First-principles data

gaseous IMe, name: 1,3-dimethylimidazol-2-ylidene
functional: binary-encounter-Bethe (BEB) theory on Hartree-Fock orbitals with an ωB97M-V threshold
remark: not checked against measurements
k_ion (Maxwellian electrons, k_BT = 2 eV): 7e-16 m³/s
k_ion (Maxwellian electrons, k_BT = 3 eV): 4.3e-15 m³/s

amorphous Ga-Zn mixed oxide with a molar Ga-to-Zn ratio of 2:1, O atom (bonded to 2 Ga and 1 Zn; 2.95 Å from the defect) at an O vacancy (charge +2; the missing O was bonded to 2 Ga and 1 Zn; nearest metals Zn at 2.6 Å, Zn at 3.0 Å, Ga at 3.1 Å, Ga at 3.2 Å and Ga at 3.6 Å)
functional: DFT (r2SCAN)
remark: such values missed their lab check; a learned potential made the glass
C_Q(¹⁷O): -6.04 MHz
EFG asymmetry parameter η: 0.66

A-La2O3, Sr_La, charge -1, atom: O with 3 La at 2.33 to 2.41 Å and 1 Sr at 2.44 Å, 2.4 Å from the defect
functional: r2SCAN ΔSCF
remark: such values missed their lab check
O 1s XPS chemical shift vs. the equivalent site in the defect-free crystal: -0.27 eV
O 1s BE shift referenced to the mean over O sites in the pristine host: -0.14 eV
initial-state O 1s binding-energy shift with respect to the corresponding site in the pristine crystal: -0.31 eV
ΔE_B(O 1s) due to final-state effects (vs. the same site in the pristine host): 0.04 eV

amorphous Ga-Zn mixed oxide with a molar Ga-to-Zn ratio of 1:1, O atom (bonded to 1 Ga and 3 Zn at 1.87 to 2.08 Å), defect-free, melt-quenched sample 8
functional: HSE06 on r2SCAN geometries
remark: such values missed their lab check; a learned potential made the glass
C_Q(¹⁷O): -2.02 MHz

compacted SiO2 glass, reaction Si-O + NH3 → Si-NH2 + H-O of one molecule with one Si-O bond, one 1.62 Å bond taken as typical, in a 125° Si–O–Si linkage with 4 O on the attacked Si and 2 Si on the leaving-group O, reactant state with the molecule nearby
functional: r2SCAN+rVV10
remark: the glass is a bond-switching model; other bonds change too
attacked-Si Bader charge: 3.27 e
partial charge (Bader) on the leaving O: -1.62 e
Bader charge of the molecule-derived N: -1.34 e
Bader effective charge of the H atom that undergoes transfer: 0.47 e

surface reaction Co(CH2CHCH2)(CO)3(ads) + O(ads) → Co(CH2CHCH)(CO)3(ads) + OH(ads) on Co(0001)
functional: harmonic transition-state theory on r2SCAN+rVV10//rev-vdW-DF2
remark: the same calculation in rev-vdW-DF2 missed its lab check on barriers; a ligand is bound by another atom than usual; its magnetic state may differ from rev-vdW-DF2's
base-10 logarithm of the per-site forward rate constant in s⁻¹ at 200 °C and unit coverages: 4.8
base-10 logarithm of the per-site forward rate constant in s⁻¹ at 300 °C and unit coverages: 6.3
base-10 logarithm of the per-site forward rate constant in s⁻¹ at 400 °C and unit coverages: 7.3

ReF5···CH3F product complex formed by gas-phase abstraction from ReF6 by CH3, 2S+1 = 3
functional: ωB97X-V
interatomic distance R(Re-F) for the bond cleaved during the reaction: 2.18 Å
rhenium-fluorine bond order from Mayer analysis for the bond that the reaction breaks: 0.27
separation of the carbon and fluorine atoms between which the reaction forms a bond: 1.45 Å
Mayer bond order of the C–F bond formed in the reaction: 0.71

product complex for the gas-phase ligand-exchange reaction NbH3F2 + SiH4 → NbH4F + SiH3F, total electron spin 0
functional: ωB97X-D3(BJ)
Nb–H Mayer bond order (longer extra bond linking the reactants): 0.20
sum of Hirshfeld atomic charges Σq over the fragment from reactant 1: -0.18 e

Si2N2O (Cmc21), Mn_Si, defect charge -2, electron spin 5/2, point symmetry ~C1
functional: hybrid DFT (HSE06)
summed spin population Σρ(Mn): 4.54 electrons
summed spin population Σρ(N): 0.25 electrons
summed spin population Σρ(O): 0.11 electrons
summed spin population Σρ(Si): 0.10 electrons

bilayer of α-In2Se3-type Ga2Te3 (fourfold side down) on α-In2Se3-type Ga2Te3 (fourfold side up) in AcBbA BaAcB stacking, stacking sequence read from the bottom up, capital letters denote anions
functional: rev-vdW-DF2
remark: not checked against measurements; rough, as the gap is nearly or fully closed; a layer's own planes slip at some shifts, so it may keep its form only by symmetry
interlayer shear phonon frequency with the layers treated as rigid: 10.4 cm^-1
rigid-layer breathing mode frequency: 19.2 cm^-1

NH2- and NH-covered beta-phase Si3N4(0001) (6.0 and 6.0 per nm², respectively), N atom (in Cl5H5HfN3Si2; bonded to 2 H and Hf; accepting an H bond from N) of the adsorbed product of the step Hf-N-H* + Si2Cl6 → Hf-N-Si(SiCl3)Cl2* + HCl (earlier: HfCl4 binds at N-H and loses Cl as HCl, then NH3 replaces the grafted group's Cl with NH2, releasing HCl (three times); SiCl3 = trichlorosilyl), adsorbate coverage of 0.67 per nm²
functional: PBEsol ΔSCF on r2SCAN+rVV10 geometries
remark: its lab check passed, but had no case like this; the product may have lower forms
E_B(N 1s) (adsorbate-free surface E_vac = 0, calibrated to one experimental line): 401.33 eV
E_B(N 1s) − E_B(substrate N 1s): 0.78 eV

amorphous In-Ga-Zn oxide (In:Ga:Zn = 3:1:1), O atom (bonded to 4 In; 2.53 Å from the defect) at an O vacancy with one H 3.4 Å away (charge -1; as H on metal; the missing O was bonded to 2 In, 1 Ga and 1 Zn; the metals nearest to the vacant site are In at 1.9 Å, In at 1.9 Å, In at 2.5 Å, Zn at 2.5 Å and Ga at 3.3 Å)
functional: LAK on r2SCAN geometries
remark: such values missed their lab check; a learned potential made the glass; metals trap two of the electrons, and in HSE06 such forms are almost never as stable as charge +1
C_Q(¹⁷O): -3.53 MHz

XeF2 on OH/H-terminated Ge(100)-(2×1), one of each per dimer, with the OH groups all on one side of the dimer row, 0.78 intact molecules per nm²
functional: RPBE-D3//r2SCAN+rVV10
remark: not checked against measurements; at best metastable, as a reacted form is lower in r2SCAN+rVV10
adsorption energy, negative when adsorption is favourable: -0.37 eV

monoclinic ZrO2 (P21/c), C_O–Ge_Zr pair, charge -1, spin 1/2, on the O site with 4 Zr at a mean 2.21 Å, about C1 symmetry, nucleus: Zr with 6 O at 2.07 to 2.29 Å and 1 C at 2.50 Å, 2.5 Å from the atom with the most spin
functional: PBEsol on HSE06 geometries
remark: this charge is never the stable one; the isotropic part lacks core polarization
⁹¹Zr anisotropic hyperfine coupling constant b (A∥ = a + 2b): -1.94 MHz

cubic diamond (C), Al_C–v_C pair, N↑ − N↓ equivalent to 1 μB at q = 0 and 2 μB at q = -1
functional: hybrid DFT (HSE06)
(0/−) CTL above the VBM: 1.35 eV
(0/−) CTL below the CBM: 3.95 eV

CeO2 (Fm-3m), fluorite-type structure, in shear on (001) along [100], other stresses relaxed
functional: DFT (r2SCAN)
remark: past the first instability in r2SCAN
τ_true at shear strain γ = 49%: 16.4 GPa

aqueous-phase hydrolysis of the Ti-O linkage by water in the Ti(OH)3-OTi(OH)3 cluster representing TiO2, no extra explicit H2O, [etchant] = 1 M, hydrolytic pathway
functional: r2SCAN-D4/SMD//B3LYP-D4
remark: this method missed its lab check; the metal has fewer neighbors than in many solids, so may react far more easily than its film; the metal may hold too few waters; ωB97M-V's barriers on metals are below measured ones; forms with a further bridge, which can be much lower, were left out
Gibbs energy of activation at 25 °C taken as the largest increase from the reactants or any preceding minimum: 43.5 kJ/mol
log10 of the per-bond transition state theory rate in s⁻¹ at 25 °C in pure H2O: 5.2

hydroxylated wurtzite ZnO(10-10), with 3.0 terminal OH, 3.0 bridging OH and 3.0 H2O per nm², surface O atom (bonded to Zn, and to Si of the adsorbate; accepting 2 H bonds from O; 0.1 Å above the adsorbate-free surface's top heavy atom) beside the adsorbed product of the step O-H* + Si2Cl6 → O-Si(SiCl3)Cl2* + HCl (SiCl3 = trichlorosilyl), coverage 0.75 per nm²
functional: r2SCAN on r2SCAN+rVV10 geometries
remark: the product may have lower forms
ground-state QTAIM charge of O: -1.50 e
Bader atomic charge q(O) in the core-hole final state, hole charge counted: -0.88 e

a free-standing (-111) film of 5 cation layers cut from monoclinic (P21/c) HfO2, with 1 HF taken up on each face per 44 Å² cell
functional: r2SCAN+rVV10
remark: not checked against measurements
tensile (+) or compressive (−) surface stress along the cell's 6.69 Å axis: 3.00 N/m
magnitude of the surface stress f_xy (x along the 6.69 Å cell edge): 0.86 N/m

beta-Ga2O3 (C2/m), Be on Ga's site next to S on O's site, in its lowest form at each charge
functional: hybrid DFT (HSE06)
remark: not checked against measurements
relaxation volume (charge state +3, electron reservoir at the VBM): 10.2 Å³
relaxation volume for q = +3, E_F at the CBM: 32.5 Å³
formation energy shift per percent of tensile biaxial (001) strain, q = +3, at E_F = E_V: 41 meV/%
dE_f/dε (uniaxial stress ∥ [100], tensile ε > 0, q = +3, E_F = E_VBM): 106 meV/%

aqueous conversion of [Sc(C6H5O7)(H2O)4] (distorted pentagonal bipyramidal, singlet, ligand bound by 1 alcohol O and 2 carboxyl O, protonated at carboxyl O) to [Sc(C6H5O7)(H2O)3] (octahedral, singlet, ligand bound by 1 alcohol O and 2 carboxyl O, protonated at carboxyl O), balanced by liquid water; ligand, in any protonation state: citrate
functional: r2SCAN-D4/SMD//B3LYP-D4 with no outer waters
remark: not checked against measurements
standard-state Gibbs free energy change (25 °C): 4.3 kJ/mol

amorphous In-Ga-Zn oxide (In:Ga:Zn = 2:1:3), O atom (bonded to 1 In and 3 Zn at 1.88 to 2.17 Å), defect-free, quenched sample 4
functional: HSE06 on r2SCAN geometries
remark: such values missed their lab check; a learned potential made the glass
C_Q(¹⁷O): -2.13 MHz

the gas-phase ligand exchange Ta((CH3)3CN)(N(CH3)2)3 + AlH3 → TaH((CH3)3CN)(N(CH3)2)2 + AlH2(N(CH3)2)
functional: ωB97M-V//ωB97X-D3(BJ)
remark: not checked against measurements
molar Gibbs energy change on reaction at 400 °C and a pressure of 1 bar: -37.8 kJ/mol

CuAl2 (I4/mcm), C16, tension ∥ [001], all other σ_ij = 0
functional: RPBE
true stress at 1% tensile strain: 1.32 GPa
true stress at 2.5% tensile strain: 2.94 GPa
true stress at 5% tensile strain: 5.21 GPa
true stress at 7.5% tensile strain: 5.71 GPa
true stress at 8.8% tensile strain: 5.90 GPa
true stress at 10% tensile strain: 6.72 GPa

amorphous InGaZnO4 with a low mass density of 5.53 g cm⁻³, O atom (neighbours In at 2.05 Å (which has 5 O), In at 2.08 Å (5 O), In at 2.13 Å (6 O); 2.53 Å from the defect) at an O vacancy with one H 2.7 Å away (charge -1; as H on metal; the missing O was bonded to 1 Ga and 2 Zn; the metals nearest to the vacant site are Ga at 1.4 Å, Zn at 1.8 Å, Ga at 2.9 Å, Zn at 3.4 Å and Ga at 3.7 Å)
functional: DFT (r2SCAN)
remark: such values missed their lab check; a learned potential made the glass; metals trap two of the electrons, and in HSE06 such forms are almost never as stable as charge +1
C_Q(¹⁷O): 5.53 MHz
EFG asymmetry parameter η: 0.33

dissociation of adsorbed SiCl3OH into adsorbed SiCl3 and OH on Si-terminated Mo3Si(110) with 11.8 preadsorbed O atoms per nm², surface cell area 1.35 nm²
functional: harmonic transition-state theory on rev-vdW-DF2
remark: this method missed its lab check on clean surfaces' barriers; the layer has a lower arrangement that the search missed; the surface itself rearranges; only an estimate, as no saddle converged
decadic logarithm of the reactive sticking coefficient at 300 °C in the absence of blocking by the layer: -14.2

2-atom Fe nucleus on a Ti(0001) substrate, putative global minimum, unreacted with the surface
functional: r2SCAN+rVV10
remark: this method missed its lab check; the slab's magnetism may be an artefact; its magnetic state differs between methods
−E_form per atom of the adsorbed cluster, relative to isolated adatoms (positive = stable): 0.21 eV
detachment energy of one atom to an isolated adatom: 0.42 eV
energy per metal atom referenced to the bulk phase of the metal: 0.76 eV
binding energy per atom relative to free atoms (positive = bound): 4.12 eV

Ti2AlN (P63/mmc), vacancy-mediated germanium diffusion, on the Al sublattice, in a pair with one Al vacancy
functional: PBEsol on r2SCAN geometries
remark: the same calculation in r2SCAN missed its lab check
activation energy for diffusion with a frozen-in vacancy concentration: 0.61 eV

bare Rh(111), surface Rh atom (bonded to 9 Rh, and to W of the adsorbate; 0.2 Å above the adsorbate-free surface's top heavy atom) beside intact adsorbed WCl6, coverage 1.01 per nm²
functional: r2SCAN on r2SCAN+rVV10 geometries
remark: at best metastable, as a reacted form is lower
ground-state QTAIM charge of Rh: -0.11 e
Bader atomic charge q(Rh) in the core-hole final state, hole charge counted: -0.20 e

lone iron atom on a free-standing one-layer 1T-SnS2 membrane with two S vacancies, one in each face and as near each other as possible, at the lowest-energy site
functional: r2SCAN+rVV10
remark: a lower state that displaces an atom of the sheet isn't counted
out-of-plane distance from the center plane of the sheet: 0.95 Å
q_Bader(Fe): 0.41 e
Hirshfeld moment on Fe: 1.92 μB
total magnetisation: 2 μB
shortest Fe-S distance: 2.23 Å
shortest Fe-Sn distance: 2.46 Å

product complex of the gas-phase ligand exchange Al(CH3)2Cl + Al(N(CH3)2)3 → Al(N(CH3)2)(CH3)2 + Al(N(CH3)2)2Cl, total electron spin 0
functional: PW6B95-D3(BJ)//ωB97X-D3(BJ)
remark: not checked against measurements
relative enthalpy at 298 K (vs. separated reactants): -244.2 kJ/mol

gaseous FeOF2, name: difluorooxoiron
functional: binary-encounter-Bethe (BEB) theory on G0W0 levels//ωB97X-D3(BJ)
remark: not checked against measurements
σ_max (total electron-impact ionization): 7.12 Å²
electron energy at the peak of the ionisation cross section: 118 eV